We ran WC on an In6AsP2Sb3(10-10) slab (P31m) (6.7 Å film) (remark: doubtful: it includes the strain energy of another functional's geometry) and found that its surface energy is 0.45 J/m².